crystal & symmetry & system & theory & remark & work function [eV] \\
\hline
FeNb$_{2}$ (100) surface & I4/mmm & 4.7 Å thick film & r²SCAN+rVV10 & - & 4.0 \\
La$_{2}$Mg (001) surface & Cmcm & 11.4 Å thick film & SCAN+rVV10 & doubtful: the cells may differ in a second way, such as a distortion that only some of them made, so their differences needn't come from the stated change & 3.2 \\
CoNi2Cu & R-3m & (11-20) surface, 3.7 Å film & BEEF-vdW & - & 4.6 \\
CrAg$_{2}$O$_{2}$ (10-10) surface & P-3m1 & 7.6 Å thick film & MS-B86bl & - & 4.4 \\
ordered Ga$_{0.7}$Al$_{0.3}$ (110) surface & C2/m & 7.7 Å thick film & r²SCAN+D4 & - & 4.5 \\
Ag$_{6}$Pd$_{2}$Mg (001) surface & C2/m & 12.0 Å thick film & GGA-PBEsol & - & 4.6 \\
Ga$_{2}$Gd (11-20) surface & P6/mmm & 6.3 Å thick film & r²SCAN & - & 4.3 \\
palladium(II) selenide (PdSe) & P4$_{2}$/mmc & (101) surface, 12.7 Å thick film & GGA-PBEsol & - & 5.2 \\
MgScPd4Sn2 & R-3m & (11-20) surface, 9.1 Å film & GGA-PBEsol & - & 4.1 \\
Pt2CuIn4 & R-3m & (11-20) surface, 10.7 Å film & MS0 & - & 4.4 \\
SnCu$_{3}$ & - & thin (0001)-oriented layer, ≈8 Å thick, Sn → Al substitution at the outermost Sn sites & r²SCAN & - & 4.8 \\
ScInN2 & Pmma & (100) surface, 11.3 Å film & GGA-PBEsol & - & 3.9 \\